With mBEEF, we obtain for a thin (110)-oriented layer of PdPtSc2 (~9 Å thick) (remark: doubtful) an electronic DOS in a window of about ±0.2 eV centered on the Fermi energy of 0.562 states/eV per atom.